Computed values

| Compound | Symmetry | Case | Functional | Result |
|---|---|---|---|---|
| trigonal TiNb₅Al₂C₄ | #164 | neutral antisite Al on the C sublattice (AlC) (next to 6 Nb), 48-atom cell | PBEsol | density of states within about 0.4 eV of the Fermi energy 0.303 states/eV per atom |
| Ir3RuO8 | Immm | - | vdW-DF3-opt2 | density of states within about 0.4 eV of the Fermi energy 0.482 states/eV per atom; formation energy referenced to the P42/mnm phases of RuO₂ and IrO₂ -8.316 meV per atom |
| tetragonal Co₂CuAl₃ | #123 | - | r2SCAN+SOC | density of states within about 0.4 eV of the Fermi energy 0.370 states/eV per atom |
| orthorhombic La₄Pt₃Au | #25 | neutral antisite Pt on the La sublattice (PtLa) (next to 7 Pt), 32-atom cell | PBEsol | density of states within about 0.4 eV of the Fermi energy 0.702 states/eV per atom |
| trigonal PtSbSe | #156 | Mo replacing Sb (MoSb), 1 in 9 | TM | density of states within about 0.4 eV of the Fermi energy 0.398 states/eV per atom |
| monoclinic Ba₄GaFeSe₂ | #6 | - | SOGGA | density of states within about 0.4 eV of the Fermi energy 0.864 states/eV per atom; DOS spin polarization near E_F -29.73 %; max. atomic spin moment m_s 2.628 μB |
| rhombohedral Sc₃VO₆ | #148 | Zr replacing Sc (Zr(Sc)), 8.33% Zr | PBEsol | density of states within about 0.4 eV of the Fermi energy 0.361 states/eV per atom; DOS spin polarization near E_F 99.92 %; net spin magnetisation per cell 9 μB; max. atomic spin moment m_s 1.746 μB |
| tetragonal YNiSi | #109 | neutral Ni monovacancy (VNi), 30-atom cell | HISS | density of states within about 0.4 eV of the Fermi energy 0.462 states/eV per atom |
| Cu3Au-type PtNi₃ | - | - | AM05 | density of states within about 0.4 eV of the Fermi energy 1.548 states/eV per atom; DOS spin polarization near E_F -52.05 %; max. atomic spin moment m_s 0.703 μB |
| orthorhombic Sr₂CaPd₄In₃ | #21 | - | r²SCAN | density of states within about 0.4 eV of the Fermi energy 0.520 states/eV per atom |
| tetragonal Rb₂WClBr₅ | #107 | I replacing Br (IBr) (site 1 of 2), 1 in 20 | r2SCAN+SOC | density of states within about 0.4 eV of the Fermi energy 0.659 states/eV per atom |
| orthorhombic AgSn₅ | #69 | - | rev-vdW-DF2 | density of states within about 0.4 eV of the Fermi energy 0.438 states/eV per atom |
| CaMg6Zn6 | P6/mmm | Pb substituting for Mg (15-fold site), 1 in 18 | r²SCAN | density of states within about 0.4 eV of the Fermi energy 0.309 states/eV per atom |
| monoclinic Ca₄LaY₃Te₇S | #12 | middle pair | PBEsol | density of states within about 0.4 eV of the Fermi energy 0.433 states/eV per atom; pair association energy (negative favors association) 0.261 eV |
| trigonal CsMnVCl₆ | #149 | neutral Cs self-interstitial (Csᵢ), 27-atom cell | r²SCAN | density of states within about 0.4 eV of the Fermi energy 0.184 states/eV per atom; DOS spin polarization near E_F 100 %; net spin magnetisation per cell 22 μB; max. atomic spin moment m_s 4.590 μB |
| tetragonal MgIrGe | #129 | - | r²SCAN | density of states within about 0.4 eV of the Fermi energy 0.360 states/eV per atom |